| formula | case | theory | remark | result |
|---|---|---|---|---|
| BaSnO3 crystallized in a perovskite lattice | coherently strained (110) film, biaxial ε∥ = 0%, C2/m symmetry, referred to pseudocubic axes with b ≥ a | PBEsol | the same calculation in r2SCAN+rVV10 missed its lab check; its symmetry isn't settled; r2SCAN+rVV10 missed a lab check of how strain shifts anatase's soft mode | polar soft-mode frequency ωSM along a 123 cm-1; polar soft-mode frequency ωSM along b 123 cm-1; soft phonon frequency for polarization along c 124 cm-1 |
| RP-phase Sr2SnO4 | fully relaxed, space group P42/ncm, axes of the ideal Ruddlesden-Popper cell with a ≤ b | LDA | the same calculation in r2SCAN+rVV10 missed its lab check | polar soft-mode frequency ωSM along a 149 cm-1; polar soft-mode frequency ωSM along b 149 cm-1; soft phonon frequency for polarization along c 186 cm-1; soft-mode fraction of the ionic dielectric constant along a 0.25; soft-mode fraction of the ionic dielectric constant along b 0.25; soft-mode fraction of the ionic dielectric constant along c 0.42 |
| a (100) superlattice of rutile TiO2 and GeO2 | 5 and 1 cation planes in turn, stress-free, space group P2/m, the ideal rutile cell's axes | r2SCAN+rVV10 | this method missed its lab check; undoped rutile TiO2 comes out much too soft | polar soft-mode frequency ωSM along a 202 cm-1; polar soft-mode frequency ωSM along b 150 cm-1; soft phonon frequency for polarization along c 81 cm-1; soft-mode fraction of the ionic dielectric constant along a 0.33; soft-mode fraction of the ionic dielectric constant along b 0.11; soft-mode fraction of the ionic dielectric constant along c 0.19 |
| Sr3Ti2O7 in the Ruddlesden-Popper structure with lanthanum and sodium dopants on strontium sites (1 La and 1 Na in 2 formula units) | lowest arrangement found, stress-free, space group P1, the ideal Ruddlesden-Popper cell's axes a ≤ b | r2SCAN+rVV10 | this method missed its lab check; the cell is polar, so this may be a frozen ferroelectric's response | polar soft-mode frequency ωSM along a 47 cm-1; polar soft-mode frequency ωSM along b 55 cm-1; soft phonon frequency for polarization along c 182 cm-1; soft-mode fraction of the ionic dielectric constant along a 0.10; soft-mode fraction of the ionic dielectric constant along b 0.27; soft-mode fraction of the ionic dielectric constant along c 0.10 |
| rutile TiO2 with 4 Y for Ti and 2 O vacancies in 8 formula units | lowest arrangement found, stress-free, space group P1, the ideal rutile cell's axes a ≤ b | PBEsol | the same calculation in r2SCAN+rVV10 missed its lab check; the rutile cell is probably only metastable; undoped rutile TiO2 comes out much too soft | polar soft-mode frequency ωSM along a 215 cm-1; polar soft-mode frequency ωSM along b 228 cm-1; soft phonon frequency for polarization along c 246 cm-1; soft-mode fraction of the ionic dielectric constant along a 0.09; soft-mode fraction of the ionic dielectric constant along b 0.14; soft-mode fraction of the ionic dielectric constant along c 0.11 |
| rutile TiO2 with 2 Ti replaced by Al and 1 oxygen vacancy in a supercell of 8 formula units | (110) epilayer, -2% biaxial strain, most stable atomic arrangement identified, sp. gr. Cm, ideal rutile crystal axes chosen so that a ≤ b | PBEsol | the same calculation in r2SCAN+rVV10 missed its lab check; r2SCAN+rVV10 missed a lab check of how strain shifts anatase's soft mode; undoped rutile TiO2 comes out much too soft | polar soft-mode frequency ωSM along a 264 cm-1; polar soft-mode frequency ωSM along b 264 cm-1; soft phonon frequency for polarization along c 191 cm-1; soft-mode fraction of the ionic dielectric constant along a 0.18; soft-mode fraction of the ionic dielectric constant along b 0.18; soft-mode fraction of the ionic dielectric constant along c 0.14 |
| TiO2:Ta,N (rutile, 1 Ta_Ti + 1 N_O in 16 f.u.) | space group Cm, lowest-energy configuration sampled, fully relaxed at zero pressure, a ≤ b in the parent rutile frame | PBEsol | the same calculation in r2SCAN+rVV10 missed its lab check; functionals disagree on how polar it is; the cell is polar, so this may be a frozen ferroelectric's response; undoped rutile TiO2 comes out much too soft | polar soft-mode frequency ωSM along a 48 cm-1; polar soft-mode frequency ωSM along b 48 cm-1; soft phonon frequency for polarization along c 46 cm-1; soft-mode fraction of the ionic dielectric constant along a 0.36; soft-mode fraction of the ionic dielectric constant along b 0.36; soft-mode fraction of the ionic dielectric constant along c 0.68 |
| (Y, Cl) co-doped anatase TiO2 (1 Y_Ti + 1 Cl_O in 8 f.u.) | stress-free Cm phase, most stable arrangement tested, ideal anatase frame with a ≤ b | r2SCAN+rVV10 | this method missed its lab check; functionals give different space groups; the cell is polar, so this may be a frozen ferroelectric's response | polar soft-mode frequency ωSM along a 30 cm-1; polar soft-mode frequency ωSM along b 142 cm-1; soft phonon frequency for polarization along c 336 cm-1; soft-mode fraction of the ionic dielectric constant along a 0.63; soft-mode fraction of the ionic dielectric constant along b 0.16; soft-mode fraction of the ionic dielectric constant along c 0.19 |
| anatase-phase TiO2 with 1 Zn substituted for Ti and 1 O atom removed in a cell of 8 formula units | stress-free Cm phase, most stable arrangement tested, ideal anatase frame with a ≤ b | PBEsol | the same calculation in r2SCAN+rVV10 missed its lab check; the cell is polar, so this may be a frozen ferroelectric's response | polar soft-mode frequency ωSM along a 169 cm-1; polar soft-mode frequency ωSM along b 40 cm-1; soft phonon frequency for polarization along c 270 cm-1; soft-mode fraction of the ionic dielectric constant along a 0.14; soft-mode fraction of the ionic dielectric constant along b 0.14; soft-mode fraction of the ionic dielectric constant along c 0.11 |
| anatase TiO2 with 1 Al for Ti and 1 F for O in 8 formula units | lowest arrangement found, stress-free, space group Cm, the ideal anatase cell's axes a ≤ b | PBEsol | the same calculation in r2SCAN+rVV10 missed its lab check | polar soft-mode frequency ωSM along a 144 cm-1; polar soft-mode frequency ωSM along b 186 cm-1; soft phonon frequency for polarization along c 238 cm-1; soft-mode fraction of the ionic dielectric constant along a 0.20; soft-mode fraction of the ionic dielectric constant along b 0.14; soft-mode fraction of the ionic dielectric constant along c 0.15 |
| 8-formula-unit anatase TiO2 cell containing 2 substitutional La_Ti and 2 interstitial Li_i | lowest-energy configuration in the search, zero-stress geometry, symmetry P-1, a ≤ b along the parent anatase axes | LDA | the same calculation in r2SCAN+rVV10 missed its lab check; the anatase cell is partly reconstructed | polar soft-mode frequency ωSM along a 99 cm-1; polar soft-mode frequency ωSM along b 175 cm-1; soft phonon frequency for polarization along c 223 cm-1; soft-mode fraction of the ionic dielectric constant along a 0.17; soft-mode fraction of the ionic dielectric constant along b 0.16; soft-mode fraction of the ionic dielectric constant along c 0.26 |
| CaSnO3 crystallized in a perovskite lattice | SG Pnma, σij = 0, pseudocubic a ≤ b ≤ c | PBEsol | the same calculation in r2SCAN+rVV10 missed its lab check | polar soft-mode frequency ωSM along a 103 cm-1; polar soft-mode frequency ωSM along b 185 cm-1; soft phonon frequency for polarization along c 185 cm-1; soft-mode fraction of the ionic dielectric constant along a 0.44; soft-mode fraction of the ionic dielectric constant along b 0.20; soft-mode fraction of the ionic dielectric constant along c 0.20 |